First-principles data

- HgI (mercury iodide) (space group P6₃mc, no. 186): rev-vdW-DF2 energy difference ΔE with respect to the I4/mmm phase 262.9 meV/atom
- Nb₂O₅ (niobium oxide) (space group P2/m, no. 10): PBE (remark: doubtful: it includes the strain energy of another functional's geometry) energy difference ΔE with respect to the I4/mmm phase -80.83 meV/atom